Simulation summary

| crystal | symmetry | functional | Fermi-level DOS projected onto V 3d orbitals (per eV per V atom) | Fermi-level DOS projected onto Fe 3d orbitals (per eV per Fe atom) | Fermi-level DOS projected onto Rh 4d orbitals (per eV per Rh atom) |
|---|---|---|---|---|---|
| VFeRh2 | I4/mmm | r²SCAN | 1.14 | 0.70 | 0.50 |